First-principles data

CrBO3 (R-3c) by r2SCAN+U → E_form -2.55 eV per atom
monoclinic RaCaCrF7 (P21/c) by r2SCAN+U → E_form -3.76 eV per atom
HgCdO2 (C2/m) by r2SCANh → E_form -0.83 eV per atom
Ag2InBSe4 (I-4) by r²SCAN → E_form -0.33 eV per atom